First-principles data

Formula  Symmetry  Functional  Mean Bader charge on strontium atoms [e]  Mean Bader charge on titanium atoms [e]  Mean Bader charge on tantalum atoms [e]  Mean Bader charge on iridium atoms [e]
intermetallic SrTiTaIr$_2$  I$\bar{4}$m2  r2SCAN  1.35  1.40  1.18  -1.97